Computed values

| Formula | Space group | Method | Calculated density [g/cm³] | Formation energy with respect to competing phases [meV atom⁻¹] | E_coh per atom [eV atom⁻¹] | Density of states at the Fermi energy [per eV per atom] |
|---|---|---|---|---|---|---|
| Ba₃Ge₄Si₂ | P31m, #157 | DFT (r2SCAN) | 5.15 | 41 | 3.97 | 0.14 |